First-principles data

Formula  Symmetry  Theory  Volume per atom [Å³/atom]
GePS  Pnna  r2SCAN+rVV10  22.4